First-principles data

Crystal	Space group	Case	Method	Result
As$_{6}$BIn$_{5}$	Pm	-	LDA	mean atomic volume 24.5 A^3/atom
Ag$_{2}$GeSeTe$_{2}$	Cmc2$_{1}$	-	PBEsol	ΔE$_{f}$ -0.05 eV per atom
Ag4SSe	P4mm	Zn substituting for Ag, 1 in 16	BLYP	computed largest spacing between adjacent energy levels near the Fermi level 0.955 eV; computed electronic gap between occupied and empty levels 0.000 eV
Nb2V2C3	C2/m	Cr substituting for V, 16.7% Cr	r²SCAN+rVV10	DOS within ~0.4 eV of E$_{F}$ 0.481 states/eV per atom